Q: What does TASK on r2SCAN geometries give for GaP (F-43m) with S on 6.25% of the P sites (1.5×10²¹ cm⁻³) (periodic array of neutral dopants, at the undoped r2SCAN lattice, no spin-orbit coupling) (remark: not checked against measurements)?
A: The energy separation of the L valley from the lowest conduction band minimum in the undoped crystal is 0.239 eV, the change with doping in the height of the L valley above the conduction band edge is -0.003 eV, the undoped-host Γ-valley offset EΓ − Ec is 0.808 eV and the doping-induced change in the conduction valley offset EΓ − Ec is -0.159 eV.